Computed values

Compound  Space group  System  Theory  Remark  ⟨ε_⊥⟩ [%]
hexagonal Sc2GaAlO6  P-6m2, #187  +1.6% uniaxial deformation along [0001]  DFT-PBEsol  -  -0.457
rhombohedral Ta3Nb2C5  R-3m, #166  -1% uniaxial deformation along [11-20]  DFT-PBEsol  -  0.235
tetragonal Ba2HfPbO6  P4/mmm, #123  +1.2% uniaxial deformation along [001]  DFT (r2SCAN)  -  -0.254
rhombohedral GaAlO3  R3c, #161  -3% uniaxial deformation along [0001]  DFT-PBE  doubtful  0.631